crystal; space group; case; method; remark; result
CaSr9Si6; C2/m; V_{Sr}^{×} (site 1 of 3), 32-site supercell; DFT-PBEsol; -; density of electronic states g(E) within roughly 0.4 eV on either side of the Fermi level 0.675 states/eV per atom
D022 Ni3V; -; -; DFT-r2SCAN; -; density of electronic states g(E) within roughly 0.4 eV on either side of the Fermi level 0.757 states/eV per atom
SrRh2B2; Fddd; O substituting for B, 1 in 12; DFT-r2SCAN; -; density of electronic states g(E) within roughly 0.4 eV on either side of the Fermi level 0.267 states/eV per atom
IrCo3Mo12; Fm-3; -; DFT-PBEsol; -; "density of electronic states g(E) within roughly 0.4 eV on either side of the Fermi level 1.069 states/eV per atom; spin polarization ratio near the Fermi energy -15.40 %; maximum site-projected spin moment 1.131 Bohr magnetons; energy of mixing ΔE_mix (reference states: Mo3Ir and Mo3Co, both in space group Pm-3n) -1.223 meV per atom"
Sc4Se3S; Cmmm; V_{Se}^{×} (site 1 of 2), 32-site supercell; DFT-r2SCAN; -; density of electronic states g(E) within roughly 0.4 eV on either side of the Fermi level 0.511 states/eV per atom
Nb5Ta7; Cmmm; Zr_{Nb} (site 3 of 3), 1 out of 10; DFT-r2SCAN; -; density of electronic states g(E) within roughly 0.4 eV on either side of the Fermi level 1.337 states/eV per atom
Rh5Sr2Ge4; Fmmm; Al_{Ge}, 1 out of 12; DFT-r2SCAN; -; density of electronic states g(E) within roughly 0.4 eV on either side of the Fermi level 0.364 states/eV per atom
Hf2MgC; R-3m; B_{C}, 1 out of 13; MVS; -; density of electronic states g(E) within roughly 0.4 eV on either side of the Fermi level 0.369 states/eV per atom
Y4AsTe3; Cmmm; -; vdW-DF3-opt2; -; density of electronic states g(E) within roughly 0.4 eV on either side of the Fermi level 0.463 states/eV per atom
Ca3RhZn3; P-1; Cu substituting for Zn (3-fold site), 1 in 12; DFT-PBEsol; -; density of electronic states g(E) within roughly 0.4 eV on either side of the Fermi level 0.603 states/eV per atom
Ca2Pt3CuAs4; P-4m2; neutral Cu-on-As antisite (site 1 of 3), 30-atom cell; DFT-PBEsol; -; density of electronic states g(E) within roughly 0.4 eV on either side of the Fermi level 0.404 states/eV per atom
Pd14MnMg; P4/mmm; -; DFT-r2SCAN; -; "density of electronic states g(E) within roughly 0.4 eV on either side of the Fermi level 1.041 states/eV per atom; spin polarization ratio near the Fermi energy -14.36 %; maximum site-projected spin moment 4.279 Bohr magnetons"
Ti2Hf3Se9Te; P3m1; Nb_{Hf} (site 1 of 3), 1 out of 9; r2SCAN+D3(BJ); -; density of electronic states g(E) within roughly 0.4 eV on either side of the Fermi level 0.282 states/eV per atom
Ga7CuBa2; C222; Zn_{Ga} (site 1 of 5), 1 out of 21; r2SCAN+SOC; -; density of electronic states g(E) within roughly 0.4 eV on either side of the Fermi level 0.359 states/eV per atom
Sn2PtLa; P21/m; -; DFT-PBEsol; -; density of electronic states g(E) within roughly 0.4 eV on either side of the Fermi level 0.378 states/eV per atom
PtPdSi4; Fdd2; -; rev-vdW-DF2; doubtful: the k-mesh, or the interpolation on it, may be too coarse; density of electronic states g(E) within roughly 0.4 eV on either side of the Fermi level 0.335 states/eV per atom